Calculated properties

Compound	Space group	Theory	Result
CaPtAu3	Cmcm	r2SCAN	ρλ product along the least favorable axis 24.1 ×10⁻¹⁶ Ω m²
Mg8Mn3O11	R-3m	r²SCAN+U shifted to the HSE06 gap	direct optical absorption onset E_onset at 1 μm⁻¹ 5.07 eV; calculated absorption onset energy minus bandgap 0.96 eV; direct optical absorption onset E_onset at 10 μm⁻¹ 6.08 eV; direct absorption coefficient at 589 nm 0.00 per μm; ideal solar conversion efficiency of a 0.5 micron thick PV cell without phonon-assisted absorption 0.0 %
NiSnF6	R-3	HSE06	calculated band-gap energy 5.41 eV
Sr3CoRu2O9	P-3m1	HSE06	calculated min. direct gap 1.83 eV
Sr2Pd2Ag	C2/c	r2SCAN	average Bader volume of Sr 19.9 Å^3; average Bader volume of Pd 27.2 Å^3; average Bader volume of Ag 27.5 Å^3
NaUTiS4	Imma	r2SCAN	calculated band gap in the presence of spin-orbit coupling 0.00 eV
TiMoSi	Pnma	r2SCAN	DOS at EF 0.46 per eV per atom
Mn2F7	P-1	r²SCAN+U+rVV10	Mn 3d PDOS per atom integrated over occupied states 4.7; occupied Mn 3d band center relative to the valence band maximum -3.31 eV; F 2p PDOS per atom integrated over occupied states 5.5; occupied F 2p band center relative to the valence band maximum -2.90 eV